When ordered PtS₁.₅Te₀.₅ in P1̄ is calculated with HSE06+D3(BJ), the computed band gap E_g is 0.47 eV.
We ran DFT-PBEsol on Pb₂Zn₅S₇ in R3m and found that its computed band gap E_g is 0.26 eV.